| Formula | Space group | Method | Remark | Energy of mixing from FrK2NbO4 and FrCs2NbO4 in the I-42m structure [meV/atom] |
|---|---|---|---|---|
| FrCsKNbO4 | I-4 | vdW-DF-cx | doubtful: the cell and its end members may not have kept one structure | -0.593 |